According to PET-OMat-S (machine-learned potential), orthorhombic Hf$_{2}$ZrTaO$_{8}$ (Amm2) (-4.5% axial strain in the [010] direction) has a volume of 11.0 Å³ per atom.

At the HSE06@PBE level, cubic perovskite SrHfO$_{3}$ (-1.6% axial strain in the [110] direction) shows a calculated band gap of 5.41 eV. As measured, unstrained SrHfO3 (cubic perovskite, Pm-3m) has a band gap of 6.1 eV.

At the PBE+D3(BJ) level, hexagonal SnReS$_{4}$ (P$\bar{6}$m2) (+1.5% axial strain in the [1$\bar{1}$00] direction) shows a lattice constant a of 3.444 Å, a lattice constant c of 11.64 Å, a density of 6.084 g/cm³, a mean distance to the nearest neighbour of 2.494 Å, a shortest distance from Sn to its first shell of neighbours of 2.566 Å and a longest distance from Sn to its first shell of neighbours of 2.576 Å.

At the r²SCAN+rVV10 level, monoclinic Sc$_{3}$SbSe$_{3}$Te$_{3}$ (Pm) (remark: without LO-TO splitting) shows a top optical phonon of 269 cm⁻¹.

According to LDA, Mg4HfSiO8 (F-43m) has a hole mass (harmonic mean over directions) of 2.469 m_e, a shear modulus (Hill average) of 77.77 GPa, a Young's modulus (Hill average) of 202.0 GPa, an elastic constant C11 of 259.4 GPa and an elastic constant C12 of 121.0 GPa.

At the LDA (VWN) level, TlPbI3 (Pm-3m) shows a mean electron mass of 0.14 electron masses.

At the PBE level, Au10InBi (C2) (-0.5% biaxial strain in the (100) plane) shows a density of states within about 0.4 eV of the Fermi level of 0.293 states/eV per atom, an energy relative to the unstrained cell of 0.373 meV/atom and a mean in-plane stress, positive in tension of -0.718 GPa.

According to r2SCAN, tetragonal AgCuSn (I4mm) (at a pressure of 16 GPa) has a lattice constant a of 3.373 Å, a lattice constant c of 8.250 Å, a density of 10.27 g/cm³, a mean distance to the nearest neighbour of 2.679 Å, a shortest distance from Sn to its first shell of neighbours of 2.661 Å and a longest distance from Sn to its first shell of neighbours of 2.799 Å.